First-principles data

RuCuAl6 [Fm-3m]
functional: LDA (VWN)
remark: doubtful
DOS near E$_F$ (about ±0.2 eV): 0.426 states/eV per atom

Zr2SSeTe2 [P3m1], +0.8% strain applied along the [11-20] axis
functional: LDA
DOS near E$_F$ (about ±0.2 eV): 0.430 states/eV per atom

WMoSn [I4/mmm], biaxial ε$_∥$ = -0.5%, (001) plane
functional: r²SCAN
DOS near E$_F$ (about ±0.2 eV): 0.290 states/eV per atom
elastic strain energy: 1.056 meV per atom
average in-plane stress (tensile positive): -1.737 GPa

TaNb$_3$CN [Cm]
functional: r²SCAN
DOS near E$_F$ (about ±0.2 eV): 0.578 states/eV per atom
directionally averaged bare plasma frequency: 4.555 eV
direction-averaged resistivity scaling figure of merit (ρ$_{0λ}$): 10.91 10⁻¹⁶ Ω m²

Ba$_2$CuZnAl$_2$ [P$\bar{6}$m2]
functional: TM
DOS near E$_F$ (about ±0.2 eV): 0.992 states/eV per atom

AuB [I4/mmm], on the lattice of PtB
functional: r²SCAN
DOS near E$_F$ (about ±0.2 eV): 0.399 states/eV per atom
avg. Fermi velocity v$_F$: 7.334 10⁵ m/s
directionally averaged bare plasma frequency: 6.814 eV
Drude plasma frequency for light polarized in the basal plane: 7.671 eV
intraband plasma frequency ω$_p$ (E ∥ c): 4.650 eV
direction-averaged resistivity scaling figure of merit (ρ$_{0λ}$): 8.592 10⁻¹⁶ Ω m²

Hf$_2$ZrN [Immm]
functional: LDA
DOS near E$_F$ (about ±0.2 eV): 0.717 states/eV per atom
avg. Fermi velocity v$_F$: 3.136 10⁵ m/s

LaZrCo$_2$Si$_2$ [P$\bar{3}$m1], biaxial ε$_∥$ = -2%, (0001) plane
functional: OFR2
DOS near E$_F$ (about ±0.2 eV): 0.846 states/eV per atom

Ta2InC [P63/mmc]
functional: HSE06
DOS near E$_F$ (about ±0.2 eV): 0.328 states/eV per atom

MoSi2-type Au$_2$Al [I4/mmm], biaxial ε$_∥$ = +3%, (110) plane
functional: PBEsol
DOS near E$_F$ (about ±0.2 eV): 0.224 states/eV per atom
avg. Fermi velocity v$_F$: 11.86 10⁵ m/s
average in-plane stress (tensile positive): 3.924 GPa

VAu4 [I4/mmm], +3% biaxial strain in the (001) plane, other dimensions held
functional: PBEsol
DOS near E$_F$ (about ±0.2 eV): 0.681 states/eV per atom
elastic strain energy: 31.87 meV per atom
average in-plane stress (tensile positive): 9.674 GPa

CuSnP2 [I-42d]
functional: PBEsol+SOC
DOS near E$_F$ (about ±0.2 eV): 0.500 states/eV per atom